First-principles data

At the MACE-MPA-0 (machine-learned potential) level, trigonal MoSi₅C₆ (space group P3m1, No. 156) shows a bulk modulus K of 201 GPa. According to SevenNet-0 (machine-learned potential), CsLiSnF6 (space group P312) has a bulk modulus K of 22 GPa. According to DFT (PBEsol), InAlTe2 (space group Cc) has a bulk modulus K of 23 GPa. At the DFT (PBEsol) level, hexagonal ScRbTe₂ (space group P6₃/mmc, No. 194) shows a bulk modulus K of 32 GPa. According to r2SCAN meta-GGA, orthorhombic CuPd₃ (space group Pmm2, No. 25) has a bulk modulus K of 177 GPa. At the DFT (PBEsol) level, TiV2SiC4 (space group Pmm2) shows a bulk modulus K of 204 GPa. According to PET-MAD-S 1.6 (machine-learned potential), tetragonal Ga₂AgAsSe₂ (space group I4̄m2, No. 119) has a bulk modulus K of 56 GPa. At the PET-OMAD-S (machine-learned potential) level, orthorhombic AuAg₂Mg₃Ca₆ (space group Cmmm, No. 65) shows a bulk modulus K of 33 GPa. At the SevenNet-0 (machine-learned potential) level, orthorhombic Pd₄Ca₂SiGeP₂ (space group Amm2, No. 38) shows a bulk modulus K of 96 GPa. At the MACE-MPA-0 (machine-learned potential) level, Cd4HgZnSe6 (space group P3m1) shows a bulk modulus K of 41 GPa. According to rigid-ion Morse (force field), trigonal Zn₂SiO₄ (space group P3̄m1, No. 164) has a bulk modulus K of 123 GPa. At the HSE06 hybrid DFT level, AgIr2Sn2 (space group P-3m1) shows a bulk modulus K of 154 GPa. At the DFT (PBEsol) level, tetragonal In₂SeBr₄ (space group I4/mmm, No. 139) shows a bulk modulus K of 16 GPa. According to PET-OMat-S (machine-learned potential), cubic RhMnTiSi (space group F4̄3m, No. 216) has a bulk modulus K of 205 GPa. At the DFT (PBEsol) level, K2AgYI6 (space group R3) shows a bulk modulus K of 20 GPa. At the MACE-MPA-0 (machine-learned potential) level, tetragonal Ni₅Fe (space group P4/mmm, No. 123) shows a bulk modulus K of 202 GPa. According to DFT (PBEsol), triclinic Ag₃LiCs₂Cl₄I₂ (space group P1, No. 1) has a bulk modulus K of 10 GPa. According to MACE-MPA-0 (machine-learned potential), tetragonal Bi₄AgNi (space group P4/mmm, No. 123) has a bulk modulus K of 55 GPa. According to SevenNet-l3i5 (machine-learned potential), orthorhombic GaIn₃Fe₂Mn₂ (space group Fmmm, No. 69) (remark: not the ground state; doubtful: it relaxed to a cell whose proportions differ from the given one's by over 8%) has a bulk modulus K of 106 GPa. At the r2SCAN meta-GGA level, cubic TiHf₃O₈ (space group P4̄3m, No. 215) shows a bulk modulus K of 247 GPa. According to DFT (PBEsol), cubic Al₄N₃P (space group P4̄3m, No. 215) has a bulk modulus K of 155 GPa. According to HSE06 hybrid DFT, rhombohedral ZnMg₃STe₃ (space group R3m, No. 160) has a bulk modulus K of 44 GPa. According to PET-MAD-S 1.6 (machine-learned potential), rhombohedral Nb₄N₃ (space group R3̄m, No. 166) has a bulk modulus K of 180 GPa. According to SevenNet-0 (machine-learned potential), rhombohedral RhRbO₂ (space group R3̄m, No. 166) has a bulk modulus K of 96 GPa.